Computed values

Sn₂Ti₃S₃Se₇ (space group P3m1, trigonal); r²SCAN+rVV10; mass per unit volume 4.927 g cm⁻³; mean nearest-neighbor separation 2.566 Å; length of lattice vector a 3.639 Å; c 30.27 Å; mean distance d_avg of the 6 nearest atoms from the Ti site 2.525 Å
UCoP2 (space group I4/mmm); PBEsol; mass per unit volume 9.918 g cm⁻³; mean nearest-neighbor separation 2.462 Å; length of lattice vector a 3.724 Å; c 17.33 Å; mean distance d_avg of the 8 nearest atoms from the Co site 2.439 Å